DFT results

Formula  Symmetry  System  Method  Remark  Result
Pt5SnSb  P4/mmm  Bi replacing Sb (Bi_{Sb}), 1 in 4  WC  -  average DOS within approximately ±0.4 eV of the Fermi level 0.415 states/eV per atom
CoPt3  Pm-3m  Mn substituting for Co, 1 in 8  DFT-HSE06  doubtful: it includes the strain energy of another functional's geometry  substitutional energy -0.7 eV
CdZn2Se3  -  neutral missing Cd atom (V_{Cd}) in a sheet, 36-atom cell  DFT-r2SCAN  doubtful  work function 6.3 eV
Ag2HfCl6  -  Pb substituting for Ag in a sheet, 1 in 8  DFT-r2SCAN  doubtful: the moment doesn't fit the electron count, so bands are partly filled on this k-mesh  total magnetic moment per cell 0.500 Bohr magnetons; max. atomic spin moment ms 0.069 Bohr magnetons
UB2O6  C2  two-dimensional (2D) nanosheet, 1 layer  HSE06+D3(BJ)  -  calculated electronic band gap 5.0 eV
SrAu2ZnGa  I-4m2  Cd substituting for Ga, 1 in 5  DFT-HSE06  -  substitutional energy 0.3 eV
MgLaNi2Ga2(11-20) slab  P-3m1  6.3 Å film  vdW-DF-C09  doubtful: it includes the strain energy of another functional's geometry  surface energy γ 1.6 J/m^2
Sr2MnAsO6  I4/m  -  WC  -  max. atomic spin moment ms 3.443 Bohr magnetons
Sc2CrF8(110) slab  C2/m  5.1 Å film  r²SCAN+SOC  doubtful: it includes the strain energy of another functional's geometry  surface energy γ 0.6 J/m^2
AgCoF4  P2/m  Rh replacing Co (Rh_{Co}), 1 in 4  DFT-r2SCAN  doubtful: it includes the strain energy of another functional's geometry  substitutional energy 1.6 eV
AsP  P2/m  two-dimensional (2D) nanosheet, 3 layers  PBEsol+D3(BJ)  -  work function 4.4 eV
Hf5Pt3  I4/mcm  neutral Pt-on-Hf antisite (4-fold site), 32-atom cell, Hf-rich  DFT-r2SCAN  -  formation enthalpy 1.9 eV